Computed values

When the niobium-nitrogen pair (Nb_Hf–N_i) in baddeleyite-type HfO2 (charge +1, spin 1/2, about C1 symmetry, nucleus: O with 2 Hf at 2.06 Å and 1 Nb at 2.10 Å, 2.6 Å from the atom with the most spin) is calculated with r2SCAN on HSE06 geometries (remark: this charge is never the stable one), the ¹⁷O NQCC is -1.47 MHz and the Voronoi spin population of the atom is 0.030 electrons.
When the hafnium-magnesium pair (Hf_Zr–Mg_Zr) in baddeleyite (ZrO2) (charge -1, spin 1/2, about C1 symmetry, nucleus: O with 2 Zr at 1.99 to 2.02 Å and 1 Mg at 2.14 Å, 2.77 Å from the atom with the most spin) is calculated with r2SCAN on HSE06 geometries (remark: this charge is never the stable one), the ¹⁷O NQCC is 1.21 MHz and the Voronoi spin population of the atom is 0.039 electrons.